We ran r2SCAN+rVV10 with HSE06 band edges on a CaTe(100) (Fm3̄m)/GeTe(100) (Fm3̄m) junction and found that its valence band offset Ev(CaTe) − Ev(GeTe) is -0.828 eV and its conduction band offset Ec(CaTe) − Ec(GeTe) is 0.915 eV.
We ran r2SCAN+rVV10 with HSE06 band edges on a Nb₂O₅(100) (C2/c)/GeS(100) (Pnma) junction and found that its valence band offset Ev(Nb₂O₅) − Ev(GeS) is -3.75 eV and its conduction band offset Ec(Nb₂O₅) − Ec(GeS) is -1.33 eV.
We ran r2SCAN+rVV10 with HSE06 band edges on a SrCaSi(001) (Pnma)/ZrO₂(111) (Fm3̄m) junction and found that its valence band offset Ev(SrCaSi) − Ev(ZrO₂) is 3.99 eV and its conduction band offset Ec(SrCaSi) − Ec(ZrO₂) is -0.163 eV.
When R-3c GaF3(10-14) on Fm-3m Xe(110) is calculated with r2SCAN+rVV10 with HSE06 band edges, the valence band offset Ev(GaF₃) − Ev(Xe) is -5.62 eV and the conduction band offset Ec(GaF₃) − Ec(Xe) is -4.83 eV.
When an InS(010) (Pnnm)/Cu₂MgSiSe₄(010) (Pmn2₁) junction is calculated with r2SCAN+rVV10 with HSE06 band edges, the valence band offset Ev(InS) − Ev(Cu₂MgSiSe₄) is -0.806 eV and the conduction band offset Ec(InS) − Ec(Cu₂MgSiSe₄) is -1.03 eV.
We ran r2SCAN+rVV10 with HSE06 band edges on a BiOCl(001) (P4/nmm)/Ge(100) (Fd3̄m) junction and found that its valence band offset Ev(BiOCl) − Ev(Ge) is -3.66 eV and its conduction band offset Ec(BiOCl) − Ec(Ge) is -0.973 eV.
When a Cu₃NbSe₄(100) (P4̄3m)/VFeSb(100) (F4̄3m) junction, fit 2 is calculated with r2SCAN+rVV10 with HSE06 band edges, the valence band offset Ev(Cu₃NbSe₄) − Ev(VFeSb) is -0.573 eV and the conduction band offset Ec(Cu₃NbSe₄) − Ec(VFeSb) is 0.130 eV.
We ran r2SCAN+rVV10 with HSE06 band edges on a HfO₂(111) (Fm3̄m)/CuI(101̄0) (P6₃mc) junction and found that its valence band offset Ev(HfO₂) − Ev(CuI) is -2.97 eV and its conduction band offset Ec(HfO₂) − Ec(CuI) is -0.136 eV.